Simulation summary

compound	symmetry	theory	real part of the dielectric constant at a wavelength of 633 nm	imaginary permittivity ε″ at 633 nm
ordered Cu3Ge0.75Si0.25	P4/mmm, #123	r2SCAN	-18	5.7